{"compound": "Ni(001) on an antifluorite-type Li2O(111) substrate", "method": "r2SCAN+rVV10", "remark": "this method failed a lab check: a work of adhesion's change between two substrates", "interface separation energy [J m⁻²]": 0.87, "work of adhesion (capped at twice the metal surface energy) [J m⁻²]": 0.87, "contact angle [°]": 134}
{"compound": "F-43m YPtSb(110) covered by Fm-3m ScS(100)", "method": "r2SCAN+rVV10", "remark": "this method failed a lab check: work of separation", "work of separation per unit area [J m⁻²]": 1.32}